Calculated properties

Ni (space group Fm-3m) by DFT-PBE → magnetic moment per atom 0.64 Bohr magnetons per atom; vs lab value: saturation moment per atom 0.605 μB (0 K, absolute saturation)
Fe2CoNiB4 (iron cobalt nickel boride) (space group Pm) by revTPSS → magnetic moment per atom 0.17 Bohr magnetons per atom